DFT results

Ca2Au2Cd3 (No. 12) by DFT (r2SCAN) → mean distance from the Cd site to its first shell of neighbours 3.164 Å
KLiCd3O4 (No. 8) by hybrid DFT (HSE06) (remark: doubtful: the result may have an error that comes from the set-up or the analysis) → mean distance from the Cd site to its first shell of neighbours 2.211 Å